Simulation summary

diffusion of the pair of substitutional Al and a vacancy on Si sites along the (131) twin boundary in C54 TiSi2, with a the shortest axis and c the longest by DFT-PBEsol (remark: not checked against measurements) -> energy change on moving the defect from bulk TiSi₂ to the boundary (negative if energetically favourable) -1.45 eV